Calculations on ordered In<sub>0.8</sub>Al<sub>0.2</sub>N (R3m, #160) (-1.5% axial strain in the [1-100] direction) with DFT-PBEsol yield a lowest optical phonon at the zone centre (negative if imaginary) of 52.30 cm⁻¹.
With hybrid DFT (HSE06), we obtain for LiLa2CuO2Se2 (P-4m2) a computed band gap of 3.08 eV.
With PET-OMat-S (machine-learned potential), we obtain for Cu<sub>2</sub>S<sub>3</sub>Si (Cmc2<sub>1</sub>, #36) (biaxially strained by +0.75% in the (010) plane) a volume of 18.0 Å³ per atom.
Calculations on ScHfSn (P4/nmm) with HSEsol+SOC yield a density of states within about 0.2 eV of the Fermi level of 0.405 states/eV per atom.
With PET-OMat-S (machine-learned potential), we obtain for the La-Y-Al compound LaY<sub>5</sub>Al<sub>4</sub> (P4/mmm, #123) a bulk modulus of 49 GPa.
With DFT-PBEsol, we obtain for the La-Au-Zn-Ga compound LaAu<sub>2</sub>ZnGa (I-4m2, #119) a resistivity times mean free path, ρλ (along c) of 19.05 10⁻¹⁶ Ω m².
With DFT (LDA), we obtain for ordered InP<sub>0.75</sub>As<sub>0.25</sub> (P-43m, #215) a computed band gap of 0.22 eV.
With PET-MAD-S 1.6 (machine-learned potential), we obtain for Cl<sub>2</sub>PbSiSr<sub>2</sub> (C2/c, #15) a bulk modulus of 28 GPa.
With hybrid DFT (HSE06), we obtain for Sn6SiC (P3m1) (-0.75% biaxial strain in the (0001) plane) a volume of 27.7 Å³ per atom.
Calculations on C<sub>3</sub>Si<sub>2</sub>Ti (P3m1, #156) with PET-OMAD-S (machine-learned potential) (remark: without LO-TO splitting) yield a top optical phonon of 818 cm⁻¹.
Calculations on GaAl3PNAs2 (Cm) with DFT-PBEsol yield a volume of 18.5 Å³ per atom.
Calculations on AuBO<sub>2</sub> (Fmmm, #69) with DFT-PBEsol yield an energy of formation of -1.36 eV per atom.
Calculations on ZnCd2O3 (Cc) with MACE-MPA-0 (machine-learned potential) (remark: without LO-TO splitting) yield a top optical phonon of 473 cm⁻¹.
Calculations on the Zr-Ti-Pd-Zn compound ZrTi<sub>2</sub>Pd<sub>3</sub>Zn<sub>6</sub> (Imm2, #44) with DFT-PBEsol yield an energy of formation of -0.44 eV per atom.
Calculations on CN<sub>5</sub>Nb<sub>6</sub> (P-6m2, #187) with hybrid DFT (HSE06) yield a density of states within about 0.4 eV of the Fermi level of 0.216 states/eV per atom.
With GAM, we obtain for the Co-Al compound Co<sub>5</sub>Al (Amm2, #38) a net moment of 1.40 μB per atom.
Calculations on CHf<sub>3</sub>O<sub>2</sub> (Immm, #71) with DFT (r2SCAN) yield a lowest optical phonon at the zone centre (negative if imaginary) of 85.33 cm⁻¹.
With rev-vdW-DF2, we obtain for strontium calcium lead sulfide (Sr<sub>2</sub>CaPbS<sub>4</sub>) (P2/m, #10) a hole mass (harmonic mean over directions) of 0.626 m_e.
Calculations on calcium cobalt oxide (Ca<sub>2</sub>CoO<sub>3</sub>) (P-3m1, #164) with DFT-PBEsol yield a computed band gap of 0.00 eV.
With RS-DDH, we obtain for yttrium scandium sulfide (YSc<sub>3</sub>S<sub>8</sub>) (P1, #1) a computed band gap of 2.44 eV.
Calculations on KLi<sub>2</sub>PS<sub>4</sub> (I-42m, #121) (in the unit cell of KLi<sub>2</sub>AsS<sub>4</sub>) with DFT (r2SCAN) yield a mean distance to the nearest neighbour of 2.330 Å and a mean distance from the P site to its 4 nearest neighbours of 2.058 Å.
With PET-MAD-S 1.6 (machine-learned potential), we obtain for the Cu-Ag-Al compound Cu<sub>2</sub>Ag<sub>2</sub>Al (I4/mmm, #139) (remark: without LO-TO splitting) a top optical phonon of 288 cm⁻¹.
Calculations on HNTi (F-43m, #216) (in the unit cell of ZrNH) with DFT (r2SCAN) yield a mean distance to the nearest neighbour of 2.169 Å and a mean distance from the Ti site to its 8 nearest neighbours of 2.169 Å.
With r2SCAN+D3(BJ), we obtain for ordered ZrTe<sub>0.75</sub>Se<sub>1.25</sub> (Cm, #8) an energy of formation of -1.37 eV per atom.